First-principles data

| compound | symmetry | case | experimental value | method | remark | result |
|---|---|---|---|---|---|---|
| Sb2STe2 | Cm | at 4.5 GPa | - | r2SCAN+D3(BJ) | - | longest distance from Te to its first shell of neighbours 3.187 Å; change in volume -12.36 % |
| Co2NiCu2Al5 | Cm | at the lattice parameters of Ru2NiCu2Al5 | - | GGA-PBEsol | - | density of states within about 0.2 eV of the Fermi level 0.563 states/eV per atom |
| C6H10F6N2Si | P2/c | external pressure of 4 GPa | - | rVV10 | - | hole mass (harmonic mean over directions) 4.004 m_e |
| Sn2MnSe3S3 | Cm | ε_biax = +1% in the (001) plane | - | HSE | - | calculated band gap 0.29 eV |
| LiNi5 | Cmmm | - | - | r²SCAN | - | calculated band gap 0.00 eV |
| Ag2CdGeS3Se | Cm | - | - | SCAN+rVV10 | - | electron effective mass 0.12 m_e |
| Fe6In2SnPb3 | Imm2 | external pressure of 6 GPa | - | r2SCAN+rVV10 | not the ground state | magnetic moment 1.13 μB/atom |
| C5H5NO3S | P21/c | external pressure of 2 GPa | - | r2SCAN+rVV10 | - | calculated band gap 3.11 eV |
| Ti4SnS10 | C2/m | +2.4% biaxial strain in the (001) plane | - | PET-MAD-S 1.6+D3(BJ) (machine-learned potential) | - | volume 20.6 Å³/atom |
| Zr3O5 | C2/c | - | - | GGA-PBEsol | - | volume 13.0 Å³/atom |
| ReMoS2Se2 | R3m | - | - | rev-vdW-DF2 | - | volume 18.8 Å³/atom |
| Ca2Co3Au | R-3m | - | - | DFT-LDA | - | formation energy -0.13 eV/atom |
| Mn2Hf2CSi2 | I4/mmm | ISPIN = 1 | - | r2SCAN+SOC | - | density of states within about 0.4 eV of the Fermi level 0.820 states/eV per atom |
| beta-HgS | F-43m | +3.6% uniaxial strain along [110] | unstrained HgS (F-43m): refractive index 3.37 (at 589 nm, 4-coordinate polymorph) | DFT-LDA | - | reflectance at 589 nm 30.90 %; refractive index at 589 nm 3.187; extinction coefficient at 589 nm 0.959; refractive index at 193 nm 2.209; extinction coefficient at 193 nm 1.339 |
| Ni6Pd2Sn3Sb | Pmm2 | [001] axis strained by +1%, remaining dimensions unchanged | - | GGA-PBEsol | - | density of states within about 0.4 eV of the Fermi level 0.659 states/eV per atom; energy relative to the unstrained cell 1.115 meV/atom; uniaxial stress, positive in tension 2.192 GPa |
| chromous oxide (CrO) | P42/mmc | ε_biax = -0.8% in the (001) plane | - | r²SCAN | - | magnetic moment 0.00 μB/atom |